First-principles data

MgZnS2 in P-4m2 by HSEsol => electronic permittivity 4.48, lowest optical vibration at Γ 108 cm⁻¹, highest vibration at Γ, with the longitudinal shift 427 cm⁻¹
VO(AsO4) in Cc by DFT-r2SCAN => electronic permittivity 4.34, lowest optical vibration at Γ 85 cm⁻¹, highest vibration at Γ, with the longitudinal shift 1086 cm⁻¹, mean frequency of the polar vibrations 282 cm⁻¹
Sr2YNbO6 in P21/c, monoclinic by r²SCANh => electronic permittivity 4.03, lowest optical vibration at Γ 93 cm⁻¹, highest vibration at Γ, with the longitudinal shift 795 cm⁻¹
CaAl2O4 in P21/m by r²SCANh => electronic permittivity 3.00, lowest optical vibration at Γ 160 cm⁻¹, highest vibration at Γ, with the longitudinal shift 856 cm⁻¹
Be2Ge2AsP3 in C2 by r²SCANh => electronic permittivity 9.43, lowest optical vibration at Γ 134 cm⁻¹, highest vibration at Γ, with the longitudinal shift 612 cm⁻¹
Ga3BN4 in Pmn21, orthorhombic by DFT-r2SCAN => electronic permittivity 5.35, lowest optical vibration at Γ 153 cm⁻¹, highest vibration at Γ, with the longitudinal shift 946 cm⁻¹
CsTlO2 in P63/mmc, hexagonal by r²SCANh => electronic permittivity 4.82, lowest optical vibration at Γ 34 cm⁻¹, highest vibration at Γ, with the longitudinal shift 428 cm⁻¹
Sr2CoTeO6 in R-3, rhombohedral by HSE06, on the structure from r²SCAN+U => electronic permittivity 3.79